## an antiparallel bilayer of CdI2-type PbCl2 on InSe midway between AbbA BaC and AbbA CbA stacking, sites lettered from the bottom, anions in capitals, strained to a common lattice
rev-vdW-DF2 results
remark: not checked against measurements; sensitive to the choice of valence shells
stacking energy relative to AbbA BaC: 17.66 meV per unit cell
vertical separation between the closest atomic planes of neighboring layers: 3.103 angstrom

## antiparallel stack of one upper HfSe2 layer and one lower GaSe layer with the AbbA AcB stacking pattern, anion positions in capital letters, lowest plane first, strained to remove the lattice mismatch
HSE06-D3(BJ) on r2SCAN+rVV10 geometries results
remark: not checked against measurements; sensitive to the layer spacing, which this method didn't relax
stacking energy relative to AbbA BaC: 99.85 meV per unit cell

## bilayer van der Waals heterostructure of HfS2 on GaS in the antiparallel AbbA CbA configuration, anion positions in capital letters, lowest plane first, strained to remove the lattice mismatch
optB86b-vdW results
remark: not checked against measurements; sensitive to the choice of valence shells
stacking energy relative to AbbA BaC: -14.67 meV per unit cell
vertical separation between the closest atomic planes of neighboring layers: 3.004 angstrom

## bilayer van der Waals heterostructure of PtSe2 on GaSe in the antiparallel AbbA CbA configuration, anion positions in capital letters, lowest plane first, strained to remove the lattice mismatch
optB86b-vdW results
remark: not checked against measurements; sensitive to the choice of valence shells
stacking energy relative to AbbA BaC: -8.23 meV per unit cell
vertical separation between the closest atomic planes of neighboring layers: 2.986 angstrom

## antiparallel stack of one upper ZrS2 layer and one lower GaSe layer with the AbbA AcB stacking pattern, anion positions in capital letters, lowest plane first, strained to remove the lattice mismatch
DFT (LDA) results
remark: not checked against measurements
stacking energy relative to AbbA BaC: 45.76 meV per unit cell
vertical separation between the closest atomic planes of neighboring layers: 3.535 angstrom
electrostatic potential jump from the vacuum below to the vacuum above: -225.0 mV

## an antiparallel bilayer of ZrSe2 on GaSe with its upper layer shifted 1/6 of the cell's long diagonal from AbbA AcB stacking, sites lettered from the bottom, anions in capitals, strained to a common lattice, AbbA BaC is at 1/3
r2SCAN+rVV10 results
remark: not checked against measurements
stacking energy relative to AbbA BaC: 36.57 meV per unit cell
vertical separation between the closest atomic planes of neighboring layers: 3.553 angstrom
electrostatic potential jump from the vacuum below to the vacuum above: -109.3 mV

## an antiparallel bilayer of SnS2 on GaS midway between AbbA BaC and AbbA CbA stacking, sites lettered from the bottom, anions in capitals, strained to a common lattice
r2SCAN+rVV10 results
remark: not checked against measurements
stacking energy relative to AbbA BaC: 14.68 meV per unit cell
vertical separation between the closest atomic planes of neighboring layers: 3.253 angstrom
electrostatic potential jump from the vacuum below to the vacuum above: -19.7 mV